Calculated properties

Formula  Space group  Theory  Remark  Result
Cu4Te4Ti  I-42m  DFT-r2SCAN  -  elastic constant (C11) 82.9 GPa; elastic constant (C12) 41.6 GPa; elastic constant (C13) 44.1 GPa; elastic constant (C33) 90.1 GPa; elastic constant (C44) 33.4 GPa; elastic constant (C66) 37.9 GPa
Mg2Sc3TiS8  R-3m  DFT-r2SCAN  has imaginary modes; without LO-TO splitting  top optical phonon 369 cm⁻¹
S4Tl3V  I-43m  DFT-r2SCAN  -  powder d 14.9 pm/V; largest d with pump and harmonic polarised alike 20.4 pm/V; refractive index 2.729; Miller ratio 0.056 pm/V
MnP-type PdSn  -  DFT-r2SCAN  without LO-TO splitting  top optical phonon 186 cm⁻¹